Simulation summary

We ran r²SCAN+U shifted to the HSE06 gap on LiMn3Ti2O10 [P1, No. 1] and found that its static index of refraction (electronic only) is 2.25, its high-frequency dielectric constant ε_∞ is 5.08, its refractive index at 589 nm is 2.37, its birefringence in the long-wavelength limit is 0.189, its refractive-index anisotropy at 589 nm is 0.241 and its ν_d is 13.
When Sc3InN2 [P6_3/mmc, No. 194] is calculated with r2SCAN, the N quadrupolar coupling magnitude is 0.176 MHz and the N NQR frequency ν_NQR (highest line) is 0.132 MHz.
When Sc2MgHf [R-3m, No. 166] is calculated with r2SCAN, the width of the energy range where the principal components of Re ε differ in sign is 0.00 eV and the average imaginary part of the interband relative permittivity (800–2500 nm) is 43.
When Mg6GaSi2 [Immm, No. 71] is calculated with r2SCAN, the mean atoms-in-molecules (AIM) charge on Mg is 1.39 e, the mean atoms-in-molecules (AIM) charge on Ga is -3.07 e and the mean atoms-in-molecules (AIM) charge on Si is -2.62 e.